Computed values

[r²SCAN+rVV10] 180° DW on (11-20) in wurtzite-type CuI, armchair domain wall between opposite polarities, -3% biaxial strain transverse to the polar axis: mean bond distance around Cu atoms in the domain interior = 2.562 Å, Cu mean bond length (domain wall) = 2.590 Å